formula & symmetry & system & theory & remark & surface energy γ [J/m^2] \\
\hline
tetragonal BaNi₂As₂ & #123 & (111) face & r2SCAN & - & 0.68 \\
triclinic BaUO₄ (barium uranate) & #2 & (01-1) face & r2SCAN+rVV10 & - & 0.33 \\
BaAgAs & P63/mmc & (10-12) surface & r2SCAN & - & 0.64 \\
CsCl-type IrAl & - & (110) face & PBE & - & 1.76 \\
tetragonal AcPdSi₃ & #107 & (001) face & r2SCAN & - & 1.42 \\
rhombohedral Li₂Ca₃Rh₇ & #166 & (10-11) face & r2SCAN & - & 1.43 \\
orthorhombic PrNiH₂ & #63 & (010) face & r2SCAN & - & 0.77 \\
monoclinic Zr₂TeO₆ & #15 & (001) face & r2SCAN+rVV10 & - & 0.60 \\
trigonal RhSn₄ & #152 & (01-12) face & r2SCAN & - & 0.71 \\
tetragonal SrAuSn₃ & #107 & (110) face & PBE & - & 0.41 \\
tetragonal BaPd₂P₂ & #123 & (001) face & r2SCAN & - & 0.71 \\
orthorhombic PtP₂ (platinum diphosphide) & #58 & (100) face & r2SCAN & - & 1.64 \\
FeB-type titanium monoboride & - & (100) face & r2SCAN & - & 3.80 \\
orthorhombic ThIrGe₃ & #65 & (100) face & r2SCAN+rVV10 & - & 1.79 \\
tetragonal LiBaPd & #129 & (001) face & r2SCAN & - & 0.32 \\
Pr3Al4Si6 & P-3m1 & (10-13) surface & r2SCAN & - & 0.79 \\
orthorhombic NaGaCl₂ & #63 & (110) face & r2SCAN+rVV10 & perhaps lowered by a distortion & 0.22 \\
tetragonal ThRu₂Ge₂ & #139 & (001) face & r2SCAN & - & 1.34 \\
cubic Ba₂Pt & #225 & (211) face & r2SCAN+rVV10 & - & 0.61 \\
orthorhombic CeRu₂OsB₂ & #65 & (111) face & r2SCAN+rVV10 & - & 2.72 \\
cubic Ba₂PdAg & #225 & (111) face & r2SCAN & - & 0.53 \\
hexagonal Ti₂CuN & #194 & (10-11) face & r2SCAN & - & 1.91 \\
orthorhombic LaCoSi₂ & #63 & (001) face & r2SCAN & - & 1.31 \\
monoclinic Ba₃Ir₂Ga & #8 & (001) face & r2SCAN & - & 0.23 \\
cubic YOs₂ & #227 & (111) face, differently terminated & PBE & - & 2.10 \\
tetragonal BaNiN & #131 & (100) face & r2SCAN+rVV10 & - & 0.92 \\
CaHfPd2 & P4/mmm & (001) surface, another cut & r2SCAN & - & 1.28 \\
orthorhombic BaNiGe₂ & #63 & (110) face, without spin polarization & r2SCAN & - & 0.67 \\
monoclinic KZr₂Se₄ & #10 & (001) face & PBE & - & 0.20 \\
trigonal HfCu₂As₂ & #164 & (01-11) face & r2SCAN+rVV10 & - & 0.73 \\
tetragonal CaLaRh₂Ge₂ & #129 & (001) face & r2SCAN & - & 0.51 \\
monoclinic AcBO₃ & #11 & (001) face & r2SCAN+rVV10 & - & 0.84 \\